Computed values

At the HSE06-D3(BJ)//r2SCAN+rVV10 level, the reaction GeCl2(g) + Cl* → GeCl3* (insertion in a surface bond) at a surface Si atom on Si(111) with chlorine termination (computational cell spanning 1.15 nm^2) (remark: its k-points omit Γ, so the gap may be too wide) shows a calculated band gap of the thin slab before the reaction step (surface states included) of 1.62 eV, a highest occupied level of the slab relative to the vacuum level before the reaction of -6.28 eV, an E_LUMO − E_vac of the slab before reaction of -4.66 eV, a calculated thin-slab Eg at the TS including surface states of 1.59 eV and a calculated HOMO–LUMO gap of the thin slab with adsorbed reaction products (including surface states) of 1.62 eV.

At the r2SCAN+rVV10 level, the etch step (*O)SiF3 + CF4(g) → *OCF3 + SiF4(g) (CF4 breaking the last Si-O back bond; once the site has reacted with 1 HF) on hydroxylated α-quartz SiO2(0001) (9.7 geminal silanols/nm²) (lateral cell size: 1.44 nm²) shows a calculated initial thin-slab band gap including surface states of 6.26 eV and a calculated thin-slab E_gap incl. surface states after reaction and desorption of any volatile product of 6.27 eV.